SevenNet-0 (machine-learned potential) run on Sn2SSe (space group P4/mmm, No. 123), +0.8% [100] uniaxial strain (remark: without LO-TO splitting) finished: maximum zone-center phonon frequency (no LO-TO splitting) = 69 cm^-1
HSE06 run on SnSiS2Se2, 2D sheet (remark: doubtful) finished: valence band maximum below the vacuum level = 6.55 eV
WC run on TiHfCN (space group P4/mmm) finished: average DOS within approximately ±0.2 eV of the Fermi level = 0.293 states/eV per atom, average band velocity magnitude at E_F = 6.705 10⁵ m/s
PBE run on VNi4As2 (space group P42/mnm) finished: magnetic moment = 0.00 μB per atom
PET-OMAD-S (machine-learned potential) run on Hf2TiSiO8 (space group I-4m2, No. 119) finished: volume = 11.3 Å³ per atom
optB88-vdW run on CuAlTe2 (copper aluminum telluride) (space group R-3m, No. 166) (remark: doubtful: it includes the strain energy of another functional's geometry) finished: ΔH_f = -0.18 eV atom⁻¹
WC run on Li2O (space group Fm-3m), at 12 GPa finished: calculated band gap = 5.37 eV; vs observed: Li2O (Fm-3m) at ambient pressure: band gap = 8.0 eV (single crystal)
LDA run on intermetallic SrBi3 (space group Pm-3m, No. 221) finished: ΔH_f = -0.51 eV atom⁻¹
PBEsol run on Sc4Al3N7 (scandium aluminum nitride) (space group R-3m, No. 166), ε_biax = -3% in the (0001) plane finished: hole effective mass (harmonic mean over directions) = 0.493 m_e, E_strained − E_unstrained = 33.46 meV atom⁻¹, mean in-plane stress (negative in compression) = -18.62 GPa
rev-vdW-DF2 run on NiO (nickel oxide) (space group P4/nmm, No. 129) finished: average DOS within approximately ±0.4 eV of the Fermi level = 0.863 states/eV per atom
r2SCAN run on CaCuP (calcium copper phosphide) (space group P63/mmc, No. 194) finished: volume = 18.4 Å³ per atom
PBEsol+D3(BJ) run on Mg3ZnSn2O8 (magnesium zinc tin oxide) (space group R-3m, No. 166) (remark: doubtful) finished: hole effective mass (harmonic mean over directions) = 1.849 m_e
PBE+D3(BJ) run on Al2AsN (space group P4/mmm), -3% uniaxial strain along [100] finished: volume = 13.3 Å³ per atom
optB88-vdW run on Te3MoO12 (space group R-3, No. 148), ε_biax = +0.5% in the (0001) plane finished: E_strained − E_unstrained = 0.295 meV atom⁻¹, mean in-plane stress (negative in compression) = 0.673 GPa
PBE+D3(BJ) run on Bi2As2Se3Te3 (space group Cm, No. 8) finished: calculated band gap = 0.00 eV
r2SCAN run on Ru4GeSn3 (space group R3, No. 146) (remark: doubtful: so small a gap may close between the k-points) finished: calculated band gap = 0.03 eV